compound & space group & case & functional & remark & result \\
\hline
CuNi$_6$Zr$_2$ & No. 12 & (001) surface plane, no spin & r2SCAN meta-GGA & - & workfunction 4.84 eV \\
K2Cu3Ge5O14 & P-1 & - & r2SCAN+U with the gap of HSE06, with independent particles & - & 248 nm k value of the film 0.15; optical constant n of the film at a wavelength of 248 nm 2.01 \\
CsSbTeO$_6$ & No. 74 & (101) surface plane & r2SCAN meta-GGA & - & γ$_{surf}$ 0.99 J/m2 \\
BiTeO$_4$ & No. 9 & - & G0W0 with the Bethe-Salpeter equation (from r2SCAN) & estimated for the indirect exciton, with the direct one at 3.89 eV & calculated G0W0+BSE optical gap 3.81 eV \\
WTlSbO$_6$ & No. 46 & (110) surface plane & r2SCAN+rVV10 & - & γ$_{surf}$ 1.10 J/m2 \\
TiSc$_2$N$_3$ & No. 12 & spin-orbit: if heavy & r2SCAN meta-GGA & - & Allen-Dynes logarithmic average frequency ω$_{ln}$ (r2SCAN, any SOC correction included) 43.6 meV; clean-limit London penetration depth (r2SCAN, with any spin-orbit correction) 46 nm; r2SCAN superconducting coherence length in the clean limit, including any spin-orbit correction 2219 nm; λ × mean-squared phonon energy from r2SCAN (SOC correction included, if any) 891 meV² \\
MgTlCs$_2$Br$_6$ & No. 225 & - & r2SCAN+rVV10 & - & total magnetic moment per atom 0.00 Bohr magnetons per atom \\
BeZnO$_2$ & No. 122 & - & r2SCANh & - & volume 8.9 Å³ per atom \\